Computed values

[transition-state theory on RPBE with r2SCAN+rVV10's prefactor] one Bi adatom at the A step of Al(111), the step with a square microfacet (remark: the same calculation in r2SCAN+rVV10 missed its lab check on barriers): periphery-diffusion hopping rate per path along the foot of the step at 25 °C = 4.7e+06 s⁻¹, periphery-diffusion hopping rate per path along the foot of the step at 100 °C = 6e+07 s⁻¹, periphery-diffusion hopping rate per path along the foot of the step at 250 °C = 1.1e+09 s⁻¹, periphery-diffusion hopping rate per path along the foot of the step at 400 °C = 5.4e+09 s⁻¹
[transition-state theory on PBEsol] one W adatom at the A step of Pd(111), the step with a square microfacet (remark: the same calculation in r2SCAN+rVV10 missed its lab check on barriers; the adatom is metastable, as it's lower once it enters or rearranges the surface): periphery-diffusion hopping rate per path along the foot of the step at 25 °C = 8.1e-05 s⁻¹, periphery-diffusion hopping rate per path along the foot of the step at 100 °C = 0.18 s⁻¹, periphery-diffusion hopping rate per path along the foot of the step at 250 °C = 1100 s⁻¹, periphery-diffusion hopping rate per path along the foot of the step at 400 °C = 150000 s⁻¹